Simulation summary

Q: What does r2SCAN give for In6NiRh5 (No. 10)?
A: The stiffness coefficient c46 is 6.2 GPa.